Formula; Space group; System; Functional; Remark; Distance from the Hf atom to its nearest neighbour, O (charge +2) [Å]; Displacement of the Hf atom from the lattice site (charge +2) [Å]
rutile germanium(IV) oxide; No. 136; Hf on the Ge site (Hf_{Ge}); DD-RSH-CAM; this charge state isn't settled; 1.92; 0.50